Q: What does harmonic transition-state theory on rev-vdW-DF2 give for splitting of CH3NC(CH2)NCH* into co-products CH3NCCH2* and HCN* on the (10-11) face of ruthenium (remark: this method missed its lab check on barriers)?
A: The log10(kf/s⁻¹) at 200 °C is 8.6, the log10(kf/s⁻¹) at 300 °C is 9.5, the log10(kf/s⁻¹) at 400 °C is 10.1 and the base-10 logarithm of the per-site reverse rate constant in s⁻¹ at 300 °C and unit coverages is 0.0.

Task: estimate the r²SCAN with HSE06 band edges result for a silicon interstitial defect (Si_i) in rutile titania in P42/mnm, #136 (chemical potentials referenced to the elemental phases) (remark: a lower state may be missing; not checked against measurements).
Answer: formation energy (EF = Eg/2) -5.76 eV and ground-state defect charge for EF − EV = Eg/2 4 e

Q: What does ωB97X-D3(BJ) give for gaseous WF6(NMe3)⁺ (doublet, in loosely held pieces, cation of: hexafluoro(trimethylamine)tungsten)?
A: The energy of zero-point vibrations is 3.680 eV.

Task: estimate the r²SCAN+rVV10 result for a free-standing (110) film of 8 cation layers cut from polar orthorhombic (Pca21) Hf0.5Zr0.5O2 (polar axis c, Hf and Zr in alternate planes, at -3% biaxial strain, bare) (remark: not checked against measurements; it may have no barrier to the lower form; only metastable).
Answer: surface stress along the 4.91 Å cell edge (tensile positive) -3.68 N/m, in-plane surface stress normal to the 4.91 Å lattice vector (positive = tensile) 1.08 N/m and magnitude of the surface stress fxy (x along the 4.91 Å cell edge) 0.02 N/m

Q: What does ωB97M-V//ωB97X-D3(BJ) give for the gas-phase dissociative electron attachment e⁻ + EtSH → C2H5 + SH⁻ (parent molecule: ethanethiol) (remark: not checked against measurements)?
A: The minimum energy thermochemically required for the reaction at 0 K is 0.87 eV.

Task: estimate the ωB97M-V//ωB97X-D3(BJ) result for the gas-phase dissociation SiH3Ph⁺ → SiH3⁺ + Ph (remark: not checked against measurements).
Answer: dissociation energy D_0 3.21 eV

Task: estimate the HSE06 ΔSCF on r²SCAN+rVV10 geometries result for an O atom (in CO2; bonded to C) of reacted CO2 (turned into C2H3O2 (with CH3 from the slab, on Si)) on Si(111), with one CH3 on each top Si atom (coverage 0.87 per nm²) (remark: not checked against measurements; other products may be lower; less sure, as electrons probably drifted into a level that the hole pulls down).
Answer: ΔEB(O 1s) relative to C-bonded O in CO2 gas -5.67 eV

Task: estimate the r²SCAN-D4//rev-vdW-DF2 result for solid Sr(C14H23)2(thf) (C14H23 has SMILES CC(C)c1cc(C(C)C)c(C(C)C)[cH-]1) (crystalline molecular solid, C2/c symmetry, primitive-cell Z = 2) (remark: the same calculation in rev-vdW-DF2 missed its lab check on differences between like compounds).
Answer: static energy of sublimation ΔE_sub, phonons and molecular vibrations excluded 158.5 kJ/mol, estimated sublimation enthalpy ΔH_sub at 298 K (static ΔE_sub − 2RT) 153.6 kJ/mol and D4 London dispersion contribution to the sublimation energy (no vibrations) 103.6 kJ/mol

Task: estimate the r²SCAN+rVV10 result for a top Li atom (originally bonded to 5 F) carrying 1 py (py = pyridine) on LiF(100) surface (1.18 nm² surface cell).
Answer: atoms-in-molecules (AIM) Bader charge of Li 0.91 e, total Bader charge on the ligands 0.01 e, Δz of the Li atom (positive outward) 0.23 Å, length of the shortest bond between Li and a surface atom 2.02 Å and number of surface atoms still bonded to the Li atom 5

Task: estimate the transition-state theory on r²SCAN-D4//PBE0-D3(BJ) result for the gas-phase reaction Te(NEt2)2 + H2O → Te(NEt2)(OH) + HNEt2 (remark: not checked against measurements; the barrier from the reactants' complex may be much higher).
Answer: common logarithm of the pseudo-unimolecular rate constant in s⁻¹ at 200 °C with the co-reactant at 100 Pa 0.2, common logarithm of the pseudo-unimolecular rate constant in s⁻¹ at 300 °C with the co-reactant at 100 Pa 0.5 and common logarithm of the pseudo-unimolecular rate constant in s⁻¹ at 400 °C with the co-reactant at 100 Pa 0.8

Task: estimate the optB88-vdW//rev-vdW-DF2 result for CH2CHCCH adsorbed on the Co/Si termination of CoSi2(110) (remark: the same calculation in rev-vdW-DF2 missed its lab check on binding energies).
Answer: adsorption Gibbs free energy ΔG_ads(T, p) at T = 200 °C and p = 10 Pa, harmonic approximation -1.25 eV, adsorption Gibbs free energy ΔG_ads(T, p) at T = 300 °C and p = 10 Pa, harmonic approximation -0.94 eV and adsorption Gibbs free energy ΔG_ads(T, p) at T = 400 °C and p = 10 Pa, harmonic approximation -0.64 eV

Q: What does r2SCAN give for an O atom (bonded to 4 In; 3.86 Å from the defect) at interstitial H (charge -1; as a hydroxyl; nearest metals Zn at 2.4 Å, Zn at 2.5 Å, In at 2.7 Å, Zn at 2.9 Å and Zn at 3.3 Å) in a-InGaZnO (In:Ga:Zn = 5:1:6) (remark: not checked against measurements; a learned potential made the glass; it may ionize in a larger cell; metals trap two of the electrons, and in HSE06 such forms are almost never as stable as charge +1; without the cell's charged background, about 0.2 eV higher per unit of positive charge; with the core hole its sign may differ)?
A: The ΔEB(O 1s, initial state) with respect to the pristine-film O average is 0.23 eV and the ΔEB(O 1s, initial state) with respect to the same site in the defect-free cell is -0.42 eV.

Q: What does PW6B95-D3(BJ)//ωB97X-D3(BJ) give for the gas-phase reaction Al(CH3)3 + cyclo[CH2SiH2CH2SiH2] → Al(CH2SiH2CH2SiH2CH3)(CH3)2 (second reactant: a molecular model of a carbosilane ring of two Si; surface modeled: a low-k organosilicate) (remark: not checked against measurements)?
A: The enthalpic barrier at 298 K from infinitely separated reactants along the singlet reaction path is 78.5 kJ/mol.

Task: estimate the PBE0-D3(BJ) result for the gas-phase reaction ScCl3(NHMe2) → ScCl3 + HNMe2.
Answer: r(Sc-N), leaving ligand, reactant geometry 2.235 Å, total Mayer-Wiberg bond order to the leaving ligand 0.41, relaxed force constant of the cleaved bond, before cleavage 119 N/m, Σq_Bader over the atoms of the leaving ligand, reactant state 0.11 e and De to unrelaxed fragments 190 kJ/mol

Q: What does ωB97M-V/SMD//B3LYP-D4 give for the fourth transition state in the aqueous cleavage of the Si-Si bond of SiH2F-SiH3 (a cluster model of silicon) by F⁻ (3 further explicit waters, etchant at 1 mol/L, associative path; at this point: 2 H transfers)?
A: The IAO net charge q(Si) of the central atom is 1.47 e and the net atomic charge of the leaving Si from IAO population analysis is -0.20 e.

Task: estimate the ωB97M-V/C-PCM//B3LYP-D4 result for the breaking of the Si–Cl bond in SiCl3-Cl by aqueous OH⁻ (explicit solvation by 3 further H2O, 1 mol dm⁻³ etchant, by an associative mechanism) (remark: this method missed its lab check).
Answer: Gibbs energy change ΔG for forming the prereaction complex from the separated reactants at 25 °C 36.0 kJ/mol, ΔG_TS1 referenced to the separate reactants (Si–O bond making and H transfer, T = 25 °C) 48.8 kJ/mol, free energy ΔG of the reaction intermediate referenced to infinitely separated reactants (adduct, 25 °C) -111.7 kJ/mol, Gibbs free energy of TS2 (Si–Cl bond cleavage) relative to the separated reactants at 25 °C -104.8 kJ/mol and ΔGPC relative to isolated reactants (T = 25 °C) -143.5 kJ/mol

Task: estimate the HSE06 result for cadmium-site lanthanum (LaCd) in zincblende cadmium sulphide in F-43m, #216 (remark: a further charge may be stable; this method missed its lab check).
Answer: maximum stable charge state, q_max 1 e and minimum stable charge state 0.00 e

Task: estimate the transition-state theory on optB88-vdW//r²SCAN+rVV10 result for the reaction MoO2Cl2 → MoO2Cl* + Cl* at a full inhibitor layer of acetic acid (bound by AcOH → C2H3O2* + ½ H2; 6.7 per nm²), less one molecule per cell, on bare Cu(111) slab (1.48 nm² slab cell, gas phase at 10 Pa) (remark: not checked against measurements; from a constrained structure, not a true saddle; the inhibitors move aside, over an unknown barrier; the top may be a constrained point on the way into the layer; with estimated vibrations).
Answer: lg(k/s⁻¹) for the reaction starting from the adsorbed state, 400 °C 9.5, log kb (base 10, backward reaction, s⁻¹) at 400 °C 7.7 and log10 of the one-way (forward) rate per site in s⁻¹ at 400 °C, with no reverse reaction 1.3

Q: What does DD-r²SCAN give for silicon-site palladium (PdSi) in β-silicon nitride in P63/m, #176 (overall spin moment 3 μB when the defect charge is -1, 2 μB when it is -2) (remark: the spin is unsure)?
A: The (−1/−2) CTL above the VBM is 3.16 eV and the (−1/−2) CTL below the CBM is 3.79 eV.

Q: What does HSE06 (partly with r²SCAN force constants) + T-matrix and Boltzmann transport give for silicon-site ruthenium (RuSi) in zincblende GeSi in F-43m, #216 (ordered cell, neutral defect density 1e20 cm⁻³) (remark: the same calculation in r2SCAN missed its lab check; from a small supercell, whose images affect the defect strongly; the real, disordered material conducts heat much less well)?
A: The average phonon-defect scattering rate at 0.5 THz due to the mass difference only is 0.0098 ns⁻¹, the average phonon-defect scattering rate at 1 THz due to the mass difference only is 0.19 ns⁻¹, the average phonon-defect scattering rate at 1.5 THz due to the mass difference only is 1.3 ns⁻¹, the average phonon-defect scattering rate at 2 THz due to the mass difference only is 8.7 ns⁻¹, the average phonon-defect scattering rate at 3 THz due to the mass difference only is 44 ns⁻¹ and the average phonon-defect scattering rate at 4 THz due to the mass difference only is 20 ns⁻¹.

Task: estimate the HSE06 on r²SCAN geometries result for an O atom (neighbours Ga at 1.82 Å (which has 3 O), Ga at 1.84 Å (4 O), Zn at 1.99 Å (4 O); 3.02 Å from the defect) at an O vacancy (charge +1; the missing O was bonded to 1 In, 1 Ga and 1 Zn; nearest metals Zn at 1.7 Å, Ga at 2.1 Å, In at 2.5 Å, Ga at 3.2 Å and Ga at 3.5 Å) in InGaZnO4 (amorphous, quench rate = 270 K/ps) (remark: a learned potential made the glass; this form is never the stable one in HSE06).
Answer: Ns↑ − Ns↓ in the atom's PAW sphere 0.003 electrons and np↑ − np↓ within the atomic PAW sphere 0.054 electrons

Q: What does PBE0-D3(BJ)//ωB97X-D3(BJ) give for the gas-phase ion-pair formation e⁻ + Ru(MeCp)(dmpd) → Ru(dmpd)⁺ + MeCp⁻ + e⁻ (dmpd: 2,4-dimethylpentadienyl) (remark: not checked against measurements)?
A: The minimum energy thermochemically required for the reaction at 0 K is 9.22 eV.

Q: What does LDA give for a 3-layer stack of InSe in AbbA BccB AbbA stacking (sites lettered from the bottom, anions in capitals, doped by two symmetric gates, carriers at 300 K, atoms held fixed) (remark: not checked against measurements)?
A: The fraction of the doped electrons in layer 1 from the bottom at n = 1×10¹³ cm⁻² is 0.32, the fraction of the doped electrons in layer 2 from the bottom at n = 1×10¹³ cm⁻² is 0.37, the fraction of the doped electrons in layer 3 from the bottom at n = 1×10¹³ cm⁻² is 0.32, the fraction of the doped electrons in layer 1 from the bottom at n = 3×10¹³ cm⁻² is 0.32, the fraction of the doped electrons in layer 2 from the bottom at n = 3×10¹³ cm⁻² is 0.35 and the fraction of the doped electrons in layer 3 from the bottom at n = 3×10¹³ cm⁻² is 0.32.

Task: estimate the HSE06 on r²SCAN geometries result for an O atom (of a hydroxyl; neighbours Zn at 2.03 Å (which has 4 O), Zn at 2.08 Å (4 O), In at 2.28 Å (6 O); H at 0.996 Å; 1.0 Å from the defect) at interstitial H (charge +1; as a hydroxyl; nearest metals Zn at 2.3 Å, Zn at 2.6 Å, In at 2.6 Å, In at 2.6 Å and Ga at 2.8 Å) in amorphous In-Ga-Zn oxide (In:Ga:Zn = 5:1:3) (remark: such values missed their lab check; a learned potential made the glass).
Answer: oxygen-17 quadrupolar coupling C_Q -4.15 MHz and asymmetry parameter η of the electric field gradient tensor 0.42

Q: What does transition-state theory on optB88-vdW//r²SCAN+rVV10 give for tricarbonyl(trimethylenemethane)ruthenium adsorbed on non-crystalline HfO2 with 6.7 surface OH groups per square nanometer (1.19 nm² slab cell, gas phase at 10 Pa) (remark: not checked against measurements; one patch of a glass that a learned potential made)?
A: The log10(equilibrium coverage) of the molecularly adsorbed species at 250 °C, as a fraction of sites and with reactions neglected is -4.8.

Task: estimate the DD-PBE0 on r²SCAN geometries result for nickel interstitial in amorphous Al2O3 (+3 charge state, Fermi level at the middle of the gap, averaged over supercells using the most stable site in each) (remark: not checked against measurements; a learned potential made the glass; charge or spin leaves the guest in some cells; the glass settled further in some cells; this method may prefer other sites).
Answer: solution energy relative to an isolated Ni atom -0.61 eV

Task: estimate the scalar-relativistic PBE0 result for a pair of neutral Nb and Ag atoms in vacuum (ΔE = E_pair − ΣE_atom, lowest electronic state identified) (remark: not checked against measurements).
Answer: interaction energy at a separation of 0.7 Å 944.5 eV, interaction energy at a separation of 0.8 Å 554.9 eV, interaction energy at a separation of 0.9 Å 330.4 eV, interaction energy at a separation of 1 Å 202.6 eV, interaction energy at a separation of 1.1 Å 127.5 eV and interaction energy at a separation of 1.2 Å 81.71 eV

Q: What does HSE06 give for m-HfO2 (space group P21/c) with uncompensated oxygen vacancies at 3.12% of oxygen sites (Hf32O62 supercell, cell shape and volume relaxed to zero stress) (remark: not checked against measurements)?
A: The εr^S (static, mean) is 17.1, the tr(ε∞)/3 is 4.62, the smallest principal value of εr^S (static) is 14.4, the intermediate principal static κ at fixed strain is 17.6 and the largest principal low-frequency dielectric constant, clamped (fixed strain) is 19.4.

Task: estimate the one-shot HSE06 on r²SCAN+rVV10 orbitals and geometries result for free-standing Al2O3(001) (θ parent phase, C2/m, thickness of 6 cation layers) (indexed on a 11.8 × 2.9 × 5.6 Å cell, 2×1 cell, with 1 × (O added as a peroxide) on each face per 34 Å² cell) (remark: not checked against measurements; the k-mesh can miss a band edge).
Answer: ionization energy averaged over both surfaces 7.75 eV, electron affinity E_vac − EC (avg. of both sides) 2.60 eV and calculated band gap Eg (counting any surface states) 5.15 eV

Task: estimate the RPBE//rev-vdW-DF2 result for the reaction HN(CH3)2* → N(CH3)2* + H* on Si-terminated ZrSi2(021) (axes c < a < b).
Answer: activation barrier relative to the adsorbed reactant 0.84 eV and TS energy vs. gas-phase reactant 0.66 eV

Task: estimate the r²SCAN+rVV10 result for the band of the antisymmetric C-H stretch of CH3 bonded to C (5 modes per cell) at the reacting site before the step O-H* + O-Hf(NEtMe)3* → (O)2Hf(NEtMe)2* + HNEtMe (earlier: Hf(NEtMe)4 binds at O-H and loses NEtMe as HNEtMe) on amorphous SiO2 with 4.1 OH per nm² (1.5 nm² cell) (remark: not checked against measurements; one small patch, and a learned potential made the glass).
Answer: per-cell infrared absorption intensity for light polarized normal to the surface 28 km/mol

Q: What does B2GP-PLYP-D3(BJ)//ωB97X-D3(BJ) give for gaseous IrHF2 (name: difluorohydridoiridium) (remark: the singlet is spin-contaminated, so the true gap is probably about twice this)?
A: The singlet–triplet electronic energy gap (ES − ET) is 0.33 eV.